DFT results

Compound & System & Method & Remark & Result \\
\hline
α-cristobalite SiO$_{2}$(101) surface with a single-silanol density of 4.9 nm⁻² & reaction O-Mg(C5H5)* + NH3 → O-Mg(NH2)* + CpH (co-reactant's ligand exchange; following O-H* + MgCp2 → O-Mg(C5H5)* + CpH; the grafted Mg is bonded to one O and one OH of the surface), surface cell area 1.63 nm² & r2SCAN+rVV10 & - & H-C distance at the transition state (a bond that the reaction forms) 1.29 Å; Mg-N distance at the transition state (a bond that the reaction forms) 2.02 Å; N-H distance at the transition state (a bond that the reaction breaks) 1.54 Å; Mg-C distance at the transition state (a bond that the reaction breaks, shortest of 5) 2.46 Å; Mg-C distance at the transition state (a bond that the reaction breaks, longest of 5) 3.37 Å; lower bound on the transition state's imaginary frequency 720 cm-1 \\
OH- and NH-terminated β-Si$_{3}$N$_{4}$(0001) (6.0 OH/nm², 6.0 NH/nm²) & reaction O-H* + hexyne → O-(hexyne·H)* (hexyne = 3-hexyne), 1.50 nm² surface unit cell & r2SCAN+rVV10 & the slab has a lower form & H-C distance at the transition state (a bond that the reaction forms) 1.17 Å; C-O distance at the transition state (a bond that the reaction forms) 2.39 Å; O-H distance at the transition state (a bond that the reaction breaks) 1.65 Å; lower bound on the transition state's imaginary frequency 737 cm-1; zero-point correction to the transition-state energy (relative to the separated reactants) -0.10 eV \\
hydroxylated α-Al$_{2}$O$_{3}$(0001) with 15.3 bridging OH/nm² & reaction O-H* + O-AlEt2* → (O)2AlEt* + C2H6 (later ligand exchange; following O-H* + AlEt3 → O-AlEt2* + C2H6; the grafted Al is bonded to one O and one OH of the surface), surface cell area 1.37 nm² & r2SCAN+rVV10 & - & H-C distance at the transition state (a bond that the reaction forms) 1.37 Å; Al-O distance at the transition state (a bond that the reaction forms) 2.20 Å; O-H distance at the transition state (a bond that the reaction breaks) 1.24 Å; Al-C distance at the transition state (a bond that the reaction breaks) 2.22 Å; lower bound on the transition state's imaginary frequency 1047 cm-1 \\
Cu$_{2}$O(100) with a bridging OH density of 5.6 nm⁻², as a model of the native oxide on Cu & reaction O-H* + AlMe3 → O-AlMe2* + CH4 (AlMe3 = trimethylaluminium), 1.43 nm² surface unit cell & r2SCAN+rVV10 & - & H-C distance at the transition state (a bond that the reaction forms) 1.51 Å; Al-O distance at the transition state (a bond that the reaction forms) 1.87 Å; O-H distance at the transition state (a bond that the reaction breaks) 1.17 Å; Al-C distance at the transition state (a bond that the reaction breaks) 2.11 Å; lower bound on the transition state's imaginary frequency 1118 cm-1; zero-point correction to the transition-state energy (relative to the separated reactants) -0.04 eV \\
GaN(10$\bar{1}$0) passivated with NH$_{2}$ on Ga and H on N, one on each top-layer atom & reaction N-GaMe2* + H → N-GaMe* + CH4 (ligand's removal by a hydrogen atom; following N-H* + GaMe3 → N-GaMe2* + CH4; the grafted Ga is bonded to one N and one NH2 of the surface), surface cell area 0.99 nm² & r2SCAN+rVV10 & the saddle covers only part of the step; the saddle may be that of another motion & H-C distance at the transition state (a bond that the reaction forms) 2.61 Å; Ga-C distance at the transition state (a bond that the reaction breaks) 2.00 Å; lower bound on the transition state's imaginary frequency 140 cm-1 \\
hydroxylated HfO$_{2}$ (monoclinic) ($\bar{1}$11), 2.3 terminal + 2.3 bridging OH/nm^2 & reaction O-H* + Hf(MeCp)2Me(OMe) → O-Hf(MeCp)Me(OMe)* + MeCpH (first ligand exchange), surface cell area 1.31 nm² & r2SCAN+rVV10 & crowded by its periodic images & H-C distance at the transition state (a bond that the reaction forms) 1.29 Å; Hf-O distance at the transition state (a bond that the reaction forms) 2.01 Å; O-H distance at the transition state (a bond that the reaction breaks) 1.35 Å; Hf-C distance at the transition state (a bond that the reaction breaks, shortest of 5) 2.63 Å; Hf-C distance at the transition state (a bond that the reaction breaks, longest of 5) 3.63 Å; lower bound on the transition state's imaginary frequency 814 cm-1 \\
bixbyite In$_{2}$O$_{3}$(111) ALD starting surface with 3.4 bridging hydroxyls (OH) per nm² & reaction O-InMe2* + H2O → O-InMe(OH)* + CH4 (co-reactant's ligand exchange; following O-H* + InMe3 → O-InMe2* + CH4; the grafted In is bonded to one O and one OH of the surface), surface cell area 1.78 nm² & r2SCAN+rVV10 & - & H-C distance at the transition state (a bond that the reaction forms) 1.41 Å; In-O distance at the transition state (a bond that the reaction forms) 2.43 Å; O-H distance at the transition state (a bond that the reaction breaks) 1.24 Å; In-C distance at the transition state (a bond that the reaction breaks) 2.43 Å; lower bound on the transition state's imaginary frequency 1204 cm-1 \\
hydroxylated monoclinic ZrO2(-111), with 4.5 bridging OH per nm² & reaction O-H* + InMe3 → O-InMe2* + CH4 (first ligand exchange), 1.33 nm² surface cell & r2SCAN+rVV10 & - & H-C distance at the transition state (a bond that the reaction forms) 1.39 Å; In-O distance at the transition state (a bond that the reaction forms) 3.16 Å; O-H distance at the transition state (a bond that the reaction breaks) 1.25 Å; In-C distance at the transition state (a bond that the reaction breaks) 2.41 Å; lower bound on the transition state's imaginary frequency 1142 cm-1 \\
Si(100)-(2×1), with one H on each dimer atom & reaction Si-H* + HfCp2Me2 → Si-Hf(C5H5)2Me* + CH4 (HfCp2Me2 = bis(cyclopentadienyl)dimethylhafnium), 1.18 nm² cell & r2SCAN+rVV10 & - & H-C distance at the transition state (a bond that the reaction forms) 1.54 Å; Hf-Si distance at the transition state (a bond that the reaction forms) 3.18 Å; Si-H distance at the transition state (a bond that the reaction breaks) 1.75 Å; Hf-C distance at the transition state (a bond that the reaction breaks) 2.47 Å; lower bound on the transition state's imaginary frequency 861 cm-1; zero-point correction to the transition-state energy (relative to the separated reactants) 0.07 eV \\